Computed values

According to HSE06, trigonal ordered GeS$_{1.5}$Te$_{0.5}$ (space group P3m1, #156) (remark: doubtful: it includes the strain energy of another functional's geometry) has a ΔH$_f$ of -0.05 eV per atom. According to r2SCAN, tetragonal La$_2$Zn$_2$AsSbO$_2$ (space group P4mm, #99) ((001) biaxial strain, ε = +0.8%) (remark: without LO-TO splitting) has a highest-frequency Γ mode without LO–TO splitting of 402 cm-1. At the MACE-MPA-0 (machine-learned potential) level, Ba2BeN2 (space group I4/mmm) (-1.5% uniaxial strain along [100]) shows a ΔE vs. the undeformed cell of 0.978 meV per atom and a tension-positive uniaxial stress of -1.007 GPa. At the r2SCAN level, rhombohedral LaNiCu$_2$ (space group R3m, #160) shows a ρ$_{ph}$(300 K) in the ab plane of 20.41 micro-ohm cm, a 300 K lattice-scattering resistivity along c of 58.88 micro-ohm cm, a dimensionless electron–phonon coupling λ$_{el}$-ph of 0.301 and a conduction-electron mean free path at room temperature of 6.730 nm.